Compound & Symmetry & Case & Method & Remark & Result \\
\hline
Co2AlSi & Fm-3m & no spin & OFR2 & - & calculated Eg 0.00 eV \\
cerium cobalt nickel antimonide (CeCoNiSb₂) & P4/nmm, #129 & - & r²SCAN & - & density of electronic states g(E) within roughly 0.2 eV on either side of the Fermi level 1.066 states/eV per atom \\
calcium chromium oxide (Ca₂CrO₄) & I4/mmm, #139 & spin polarization neglected & GGA-PBEsol & - & calculated Eg 0.00 eV \\
lead mercury selenide (PbHgSe₂) & P4/mmm, #123 & - & r²SCAN & - & formation enthalpy -0.11 eV atom⁻¹ \\
ZnCdGe₂P₂As₂ & C2, #5 & strained +3% in shear between [010] and [100] & GGA-PBEsol & - & directionally averaged hole effective mass (harmonic mean) 0.092 m_0; strain energy 3.188 meV per atom; tangential stress 1.527 GPa \\
CaGe₂P₂ & R3̄m, #166 & in the unit cell of SrGe₂P₂ & r²SCAN+rVV10 & - & density of electronic states g(E) within roughly 0.2 eV on either side of the Fermi level 0.056 states/eV per atom \\
Ag12In3Bi & Im-3m & -3.6% uniaxial strain along [001] & PET-OMAD-S (machine-learned potential) & - & strain energy 2.074 meV per atom; stress along the uniaxial loading direction (positive for tension) -0.830 GPa \\
copper tin antimonide (Cu₂SnSb) & Amm2, #38 & - & GGA-PBEsol & doubtful & density of electronic states g(E) within roughly 0.4 eV on either side of the Fermi level 0.426 states/eV per atom \\
CsCl-type MnPd & - & - & MS1 & not the ground state & magnetic moment 2.30 μ_B/atom \\
CS₂ & Pna2₁, #33 & under 1.5 GPa & r²SCAN+D3(BJ) & - & enthalpy with the Pnma phase taken as zero 5.73 meV per atom \\
ZrTiSi₂Se₂ & P4mm, #99 & - & SOGGA & - & formation enthalpy -1.11 eV atom⁻¹ \\
Sc6O6SeS2 & P-31m & - & MACE-MPA-0 (machine-learned potential) & - & lowest zone-center optical phonon frequency (negative if imaginary) 137.2 cm-1 \\
HgSb₂SeSCl₂ & Cm, #8 & under biaxial strain of +1% in the (100) plane & evGW0@r²SCAN & - & calculated Eg 2.32 eV \\
C₁₇H₂₂O₅S & P1, #1 & under 1.5 GPa & rVV10 & doubtful & directionally averaged hole effective mass (harmonic mean) 4.826 m_0 \\
In2Ga2B4AsP7 & P1 & P1 order with 32% unlike pairs & r²SCAN & - & V/N 16.9 Å³ per atom \\
intermetallic TiTaNiCu₂ & P4/nmm, #129 & - & r²SCAN & - & calculated Eg 0.00 eV \\